Simulation summary

compound & space group & method & E_form [eV atom⁻¹] \\
\hline
Mg3NTe2 & P-3m1 & r2SCAN+rVV10 & -0.6 \\
yttrium rhodium germanide Y3Rh2Ge & Pnma & DFT-r2SCAN & -0.9 \\
SbSe3 & C2 & r2SCAN+rVV10 & -0.2 \\
titanium vanadium phosphide Ti2V3P5 & Cmcm & r2SCAN+rVV10 & -1.1 \\